First-principles data

compound, symmetry, case, theory, lowest zone-center optical phonon frequency (negative if imaginary) [1/cm]
6H-CdI2, P-3m1, "under biaxial strain of +3% in the (0001) plane, other dimensions fixed", PBE+D3(BJ), 10.73